Simulation summary

NaRhIn2 (space group Cmcm)
functional: r²SCAN
net magnetic moment μ: 0.00 μ_B/atom

ZnSiP₂ (space group Pna2₁)
functional: r²SCAN
net magnetic moment μ: 0.00 μ_B/atom